First-principles data

Sc on Hf's site next to Sc on Hf's site in monoclinic HfO2 [P21/c] (charge -1, spin 1/2, about C1 symmetry, nucleus: O with 2 Sc at 2.14 to 2.17 Å and 1 Hf at 2.21 Å, with the most spin) was studied in PBEsol on HSE06 geometries (remark: this charge is never the stable one), where its isotropic hyperfine interaction with the oxygen-17 nucleus equals -19.7 MHz, its electron–nuclear dipolar coupling constant T for ¹⁷O (A∥ = A_iso + 2T) equals -81.8 MHz, its ¹⁷O quadrupolar coupling constant CQ equals -9.22 MHz and its spin density integrated over the atom's Voronoi cell equals 0.568 electrons.
Gold replacing hafnium (AuHf) in HfZrO₄ [Pc, #7] (polar orthorhombic phase, Hf and Zr in alternate (001) planes, charge -2, spin 1/2, about C1 symmetry, nucleus: O with 1 Hf at 2.14 Å, 2 Zr at 2.15 to 2.23 Å and 1 Au at 2.24 Å, 2.24 Å from the atom with the most spin) was studied in DFT-HSE06, where its isotropic hyperfine interaction with the oxygen-17 nucleus equals -54.0 MHz, its electron–nuclear dipolar coupling constant T for ¹⁷O (A∥ = A_iso + 2T) equals -15.0 MHz, its ¹⁷O quadrupolar coupling constant CQ equals -1.88 MHz, its quadrupolar asymmetry parameter ηQ equals 0.31, its spin density integrated over the atom's Voronoi cell equals 0.089 electrons and its Ns↑ − Ns↓ in the atom's PAW sphere equals 0.007 electrons.
Within DD-PBE0 on HSE06 geometries, germanium replacing silicon neighboring potassium in an interstitial position (Ge_Si–Kᵢ) in alpha-quartz SiO₂ [P3₂21, #154] (charge 0, spin 1/2, about C1 symmetry, nucleus: O with 1 Si at 1.60 Å, 1 Ge at 1.86 Å and 1 K at 2.46 Å, 1.86 Å from the atom with the most spin) (remark: this charge is never the stable one) is found to have an isotropic hyperfine interaction with the oxygen-17 nucleus of -50.6 MHz, an electron–nuclear dipolar coupling constant T for ¹⁷O (A∥ = A_iso + 2T) of -6.65 MHz, a ¹⁷O quadrupolar coupling constant CQ of -6.38 MHz and a spin density integrated over the atom's Voronoi cell of 0.043 electrons.
Within PBEsol on HSE06 geometries, ruthenium replacing zirconium (RuZr) in monoclinic ZrO₂ (charge 0, spin 1, about C1 symmetry, nucleus: O with 1 Ru at 1.89 Å and 2 Zr at 2.11 to 2.21 Å, 1.89 Å from the atom with the most spin) is found to have an isotropic hyperfine interaction with the oxygen-17 nucleus of -3.13 MHz, an electron–nuclear dipolar coupling constant T for ¹⁷O (A∥ = A_iso + 2T) of 7.56 MHz, a ¹⁷O quadrupolar coupling constant CQ of -3.29 MHz and a spin density integrated over the atom's Voronoi cell of 0.194 electrons.
Within DD-PBE0 on HSE06 geometries, yttrium replacing aluminum neighboring an oxygen vacancy defect (YAl–VO) in α-Al₂O₃ [R-3c, #167] (charge +1, spin 1/2, about C1 symmetry, nucleus: O with 4 Al at 1.85 to 1.99 Å, 1.95 Å from the atom with the most spin) is found to have an isotropic hyperfine interaction with the oxygen-17 nucleus of -38.7 MHz, an electron–nuclear dipolar coupling constant T for ¹⁷O (A∥ = A_iso + 2T) of -6.23 MHz, a ¹⁷O quadrupolar coupling constant CQ of 2.73 MHz and a spin density integrated over the atom's Voronoi cell of 0.042 electrons.
Zr on In's site next to a vacancy of In in bixbyite In2O3 [Ia-3] (charge -1, spin 1/2, on the In site with 6 O at a mean 2.18 Å and the In site with 6 O at a mean 2.19 Å, about C1 symmetry, nucleus: O with 4 In at 2.16 to 2.22 Å, 2.66 Å from the atom with the most spin) was studied in DFT-HSE06 (remark: this charge is never the stable one), where its isotropic hyperfine interaction with the oxygen-17 nucleus equals -6.52 MHz, its electron–nuclear dipolar coupling constant T for ¹⁷O (A∥ = A_iso + 2T) equals -10.2 MHz, its spin density integrated over the atom's Voronoi cell equals 0.055 electrons, its Ns↑ − Ns↓ in the atom's PAW sphere equals 0.001 electrons and its atomic p spin population ρp (PAW sphere) equals 0.051 electrons.